Computed values

With LDA (VWN), we obtain for LaRu<sub>3</sub>B<sub>2</sub> [P6/mmm] a calculated E<sub>gap</sub> of 0.00 eV.